First-principles data

1. In₄Sb₃As (P4̄3m, cubic): r2SCAN+rVV10 bulk modulus B0 49 GPa
2. Sc₂PdSb₂ (R3m, rhombohedral): r2SCAN+rVV10 volume 23.1 A^3/atom
3. rh-In₂O₃: r2SCAN for the defects, against the other code's G0W0 band edges p-type doping limit above the G0W0 VBM 1.27 eV, n-type doping limit below the G0W0 CBM -2.20 eV
4. Hf₈Tl₂Al₂N₅ (P3̄m1, trigonal): r²SCAN volume 15.7 A^3/atom
5. La₃Al₂O₇ (I4/mmm, tetragonal), (001) facet: r²SCAN E_vac − EF 2.81 eV
6. Sc₃Ta₂Pb₂B₈ (Pmmm, orthorhombic): r²SCAN rigidity modulus 83 GPa, Young modulus 205 GPa
7. NbPt₃ (I4/mmm, tetragonal): r²SCAN mass density 18.01 g/cm³, cohesive energy (E_coh) 6.58 eV per atom, DOS(EF) 0.487 per eV per atom
8. RaPt₂ (P6/mmm, hexagonal): r2SCAN+rVV10 mass density 12.84 g/cm³, signed distance to the hull of all other phases (positive above) -19 meV/atom, cohesive energy (E_coh) 5.34 eV per atom, DOS(EF) 0.13 per eV per atom
9. fluorite-type CoSi2 (Fm-3m), (111) surface, no spin: r²SCAN surface energy per unit area 1.67 J/m²
10. TiVGaC (P63mc), neutral C vacancy: r²SCAN total magnetic moment difference (cell with one vacancy minus perfect cell) 2.91 μB
11. 4H hexagonal Ag: r2SCAN+rVV10 mean specific surface energy of the Wulff polyhedron 1.25 J/m², largest {hkl} Wulff area fraction 42 %, flatness of the minimum-surface-energy crystal shape 1, degree of elongation of the equilibrium particle shape 1, sphericity of the equilibrium crystal shape 0.95, formation energy of a 5 nm nanoparticle 0.170 eV per atom; vs measured: Ag (Fm-3m): mean surface energy = 1.13 J/m² (solid-vapor interface)
12. Nb₅S₈F₂ (R3m, rhombohedral), (0001) facet: r2SCAN+rVV10 surface energy per unit area 0.07 J/m²
13. GdSb17As6TeS35 (P1): r2SCAN+rVV10 signed distance to the hull of all other phases (positive above) 24 meV/atom
14. Y₂Hf₂O₇ (Ama2, orthorhombic), (110) facet, against: InP: r²SCAN ionization potential (semilocal DFT) 6.68 eV, semi-local DFT electron affinity (EA) 2.17 eV
15. Li₂InBS₃ (Pnma, orthorhombic): r2SCAN+rVV10 E_form -0.87 eV per atom
16. NaSr₃Fe₈As₈ (C2/m, monoclinic): r²SCAN E_form -0.56 eV per atom